First-principles data

Formula; Space group; System; Theory; Remark; Result
Co2 Cu2 Pt1; Immm; (110) facet, 8.4 Å slab; optPBE-vdW; doubtful: it includes the strain energy of another functional's geometry; surface energy 1.60 J/m²
Cs2 H5 N1; Cm; -; HSE06; -; "lattice constant a 10.41 Å; lattice constant b 4.474 Å; lattice constant c 7.402 Å"
Ir3 Rh1; P6_3/mmc; (0001) facet, 4.4 Å slab; HSE06; -; theoretical band gap 0.00 eV
Hf4 O1; C2/c; W(Hf) (14-fold site), 1 out of 24; r²SCAN; -; "lattice constant a 6.408 Å; lattice constant b 11.12 Å; lattice constant c 5.054 Å; change in volume per atom -1.281 %"